Computed values

Within N12, La3AgAl3Ge2 (space group #157) is found to have a density of states within about 0.4 eV of the Fermi level of 0.493 states/eV per atom.

A substitutional Bi impurity (Bi_Te) (site 2 of 4) in Te (space group #19) (1 in 32) was studied in r²SCAN, where its substitution energy equals 0.4 eV.